Computed values

formula & symmetry & case & theory & remark & result \\
\hline
amorphous Ga-Zn-O with Ga:Zn = 2:1 & - & O atom (bonded to 3 Ga; 2.79 Å from the defect) at interstitial H (charge -1; as H on metal; nearest metals Ga at 1.6 Å, Ga at 2.5 Å, Ga at 2.9 Å, Ga at 3.0 Å and Ga at 3.2 Å) & LAK on r2SCAN geometries & such values missed their lab check; a learned potential made the glass; usually not the lowest form at this charge & quadrupole coupling C_Q of ¹⁷O 5.55 MHz \\
baddeleyite-type hafnium oxide & - & $\mathrm{Al_{Hf}}$–$\mathrm{Li_{i}}$, charge +1, spin 1/2, about C1 symmetry, nucleus: O with 1 Al at 1.90 Å, 1 Li at 2.08 Å and 2 Hf at 2.08 to 2.17 Å, 2.63 Å from the atom with the most spin & r2SCAN on HSE06 geometries & - & quadrupole coupling eQVzz/h of ¹⁷O 1.25 MHz; net spin on the atom (in its Voronoi cell) 0.020 electrons \\
HfZrO4 & Pc & Y on Hf's site, polar orthorhombic phase, Hf and Zr in alternate (001) planes, charge 0, spin 1/2, about C1 symmetry, nucleus: Zr with 7 O at 2.05 to 2.23 Å, 3.16 Å from the atom with the most spin & r2SCAN on HSE06 geometries & a lower, rearranged state exists; the defect's images may have set the spin's place; the isotropic part lacks core polarization; in a test radical the isotropic part was over 25% off the all-electron value & axial ⁹¹Zr hyperfine coupling b (A∥ = a + 2b) -0.41 MHz \\
titanium diboride & P6/mmm & $\mathrm{Rh_{B}}$ & r2SCAN & not checked against measurements; may not be converged with the cell's size & solution energy (against bulk Rh and bulk B) 5.79 eV \\